Simulation summary

| compound | case | method | remark | defect-induced W 4f BE shift in the initial-state approximation (one atom, 2.2 Å from the defect center) [eV] | defect-induced Se 3d BE shift in the initial-state approximation (one atom, 2.4 Å from the defect center) [eV] | defect-induced Se 3d BE shift in the initial-state approximation (one atom, 2.6 Å from the defect center) [eV] | defect-induced O 1s BE shift in the initial-state approximation (one atom, 2.8 Å from the defect center) [eV] | defect-induced W 4f BE shift in the initial-state approximation (one atom, 3.1 Å from the defect center) [eV] | defect-induced Hf 4f BE shift in the initial-state approximation (one atom, 3.2 Å from the defect center) [eV] |
|---|---|---|---|---|---|---|---|---|---|
| a-HfO2 on monolayer WSe2 | Se vacancy with added 2 H (charge +2; 1.3 Å into the monolayer WSe2 from the interface; nearest its centre are H at 1.5 Å, W at 2.2 Å and H at 2.3 Å) in a stack | PBEsol on HSE06+D3(BJ) geometries | atoms' shifts narrowly missed their lab check; one small model of the interface | 0.63 | 0.60 | 0.45 | 1.64 | 0.56 | 0.62 |